DFT results

hexagonal gallium nitride, Sc_Ga–H_i complex, charge +1, atom: Sc with 4 N at 2.04 to 2.15 Å, part of the defect
functional: DFT-r2SCAN
net Bader charge on Sc in the ground state: 1.90 e

4H-silicon carbide (P63mc), P_Si–Sc_Si complex, 4H polytype, charge 0, on the Si site with 4 C at 1.88 to 1.89 Å, atom: Sc with 4 C at 2.10 to 2.14 Å, part of the defect
functional: DFT-r2SCAN
net Bader charge on Sc in the ground state: 1.71 e

cubic scandium oxide, V_O–H_i complex, charge -1, atom: Sc with 1 H at 1.99 Å and 5 O at 2.08 to 2.26 Å, 2.0 Å from the defect
functional: DFT-r2SCAN
remark: leaves out electrons in basins with no nucleus
net Bader charge on Sc in the ground state: 1.86 e
Bader charge difference Δq of Sc (defective minus pristine crystal): -0.21 e

rhodium (Fm-3m), scandium diffusion via vacancies, substituting for Rh, as a complex with a vacant Rh site
functional: DFT-r2SCAN
Bader atomic charge of scandium in the transition-state configuration: 1.59 e
μ(Sc) at the transition state: 0 μ_B
relaxation volume at the saddle point: 2.3 Å3
minimum Sc-Rh distance at the transition state: 2.63 Å